According to DFT (r2SCAN), orthorhombic Sr(NO3)2 (Fdd2) has an energy of formation of -1.14 eV/atom. Experimentally, Sr(NO3)2 (Pa-3) has a formation enthalpy of -978.2 kJ/mol (298 K).

At the r²SCAN+rVV10 level, C4H6N2O6 (P-1) shows a gap slope with pressure of -69.8 meV/GPa, a calculated gap slope with log volume of 1.21 eV, a calculated least direct gap slope with log volume of 1.45 eV and a hydrostatic bulk modulus of 17.3 GPa.

According to DFT (r2SCAN), monoclinic Tl3PaV2S6 (C2/m) has a mean spins with what they induce (V) of 3 μB.

According to r²SCAN+U, MgCoO2 (P21/m) has an electron density of states mass of 8.2 m_e, an effective density of conduction states at 300 K of 5.9e+20 per cm³, a distance to the next conduction band of its spin of 0.08 eV, a hole mass of 7.7 m_e, a hole density of states mass of 12 m_e and an effective density of valence states at 300 K of 1.1e+21 per cm³.

At the DFT (r2SCAN) level, BaIrIn5 (P4/mmm) shows an electrons per atom (filled shells, In 5p) of 2.0 and a band centre from the Fermi level (filled shells, In 5p) of -2.72 eV.

According to hybrid DFT (HSE06), monoclinic Rb2BaHgF8 (P2/m) has a calculated band gap of 1.74 eV.

At the DFT (r2SCAN) level, orthorhombic Ca4Au3In (Pmmm) shows a colour CIELAB (L*) of 81, a colour CIELAB (a*) of 7, a colour CIELAB (b*) of 22 and a colour CIELAB (C*) of 23.

At the DFT (r2SCAN) level, SrCo3Ge2 (P63/mmc) shows a permittivity at 633 nm (ε1) of -2.7 and a permittivity at 633 nm (ε2) of 12.

According to DFT (r2SCAN), hexagonal YFe6Si6 (P6/mmm) has a mean Bader charge (Y) of 1.56 e, a mean Bader charge (Fe) of 0.00 e and a mean Bader charge (Si) of -0.26 e.

At the hybrid DFT (HSE06) level, Rb2AgCaCl5 (Cmc21) shows a calculated band gap of 4.62 eV.

According to DFT (r2SCAN), monoclinic Ba3BiPd2O9 (C2/c) has a volume of 14.7 Å³/atom.

At the DFT (r2SCAN) level, Y12Co6Ga (Im-3) shows a plasma frequency of 1.27 eV, a rms Fermi velocity of 1.48 ×10⁵ m/s, a resistivity times mean free path of 49.3 ×10⁻¹⁶ Ω m² and a spin polarisation of current of -29 %.